Simulation summary

## BaSiP2 (C2/c)
r²SCAN results
average volume per atom: 24.8 Å^3/atom